First-principles data

The etch step (*Si)(*SiH)2SiH + CF3(g) → (*Si)(*SiH)2Si• + CHF3(g) (CF3• taking H) on H-Si(110) surface with each top Si atom singly terminated (periodic slab with a lateral area of 1.25 nm²) was studied in RPBE//r2SCAN+rVV10 (remark: not checked against measurements), where its adsorption energy E_ads before reaction (negative = exothermic) equals 0.10 eV, its E(separated products) − E(separated reactants) equals -1.20 eV, its ΔE (separated reactants → adsorbed products) equals -1.14 eV and its E_des of the gaseous product equals -0.06 eV.
The reaction O-H* + SiH3(NSi2H6) → O-SiH3* + disilazane (first ligand exchange) on a-SiO2 with 4.1 OH/nm² (1.45 nm² slab cell) was studied in r2SCAN+rVV10 (remark: not checked against measurements; one patch of a glass that a learned potential made), where its E_ads before reaction (negative = bound) equals -0.66 eV, its energy of reaction between isolated reactants and isolated products equals -0.47 eV, its reaction energy at the most stable site found, from separated reactants to separated products equals -0.57 eV, its ΔE_rxn from the separated reactants to the adsorbed products, prior to desorption equals -1.02 eV and its energy required to desorb the gaseous product equals 0.56 eV.